Simulation summary

formula, theory, remark, migration barrier of the pair of substitutional Mo and a vacancy on Ru sites (along [1-100]) [eV], migration barrier of the pair of substitutional Mo and a vacancy on Ru sites (along [11-2-2]) [eV], migration barrier of the Mo interstitial or interstitialcy (along [1-100]) [eV]
grain-boundary diffusion of Mo along the (112̄3)[11̄00] symmetric tilt boundary of hcp Ru, PBEsol, the same calculation in r2SCAN missed its lab check, 1.38, 1.38, 1.06